{"compound": "monoclinic HfO2", "space_group": "P21/c", "system": "interstitial Hf, charge +1, spin 1/2, about C1 symmetry, nucleus: Hf with 7 O at 2.11 to 2.47 Å and 2 Hf at 2.56 to 2.72 Å, part of the defect and with the most spin", "method": "PBEsol on HSE06 geometries", "remark": "hardly checked against measurements for such a metal; the orbital term is left out, and may be large; the isotropic part lacks core polarization", "isotropic ¹⁷⁷Hf hyperfine coupling a [MHz]": 142, "axial ¹⁷⁷Hf hyperfine coupling b (A∥ = a + 2b) [MHz]": 14.9}